Calculated properties

crystal & symmetry & system & theory & remark & work function [eV] \\
\hline
ruthenium monoaluminide & Pm-3m, #221 & (100)-oriented surface, outer planes as cut: Al/Ru/Al/Ru at depths of 0.0/1.5/3.0/4.5 Å & r2SCAN+rVV10//rev-vdW-DF2 & not checked against measurements & 3.23 \\
1/4 ML I on Ir(111) & - & - & r2SCAN+rVV10 & the slab's magnetism may be an artefact; the added element's arrangement is assumed & 4.22 \\